Simulation summary

Within DD-RSH-CAM, a carbon-for-oxygen substitution in columbite-type tin dioxide (remark: further charges may be stable) is found to have a transition level ε(0/-1) measured from the VBM of 3.80 eV and a transition level ε(0/-1) measured down from the CBM of 0.52 eV.

Within DFT (r2SCAN), a neutral missing titanium atom in C54 titanium digermanide [Fddd] (Ti-rich) is found to have an E_f (unrelaxed) of 3.44 eV and a change in total magnetization of 0.0 Bohr magnetons.

The (010) face of iron dinitride [Pnnm] (terminated by N over Fe) was studied in DFT (r2SCAN), where its WF equals 4.29 eV.

Interstitial Zr in Lu2ZrO5 [Cmcm] was studied in r2SCAN with HSE06 band edges (remark: further charges may be stable), where its transition level ε(0/-1) measured from the VBM equals 5.30 eV, its transition level ε(0/-1) measured down from the CBM equals 0.50 eV, its transition level ε(-1/-2) measured from the VBM equals 5.52 eV and its transition level ε(-1/-2) measured down from the CBM equals 0.28 eV.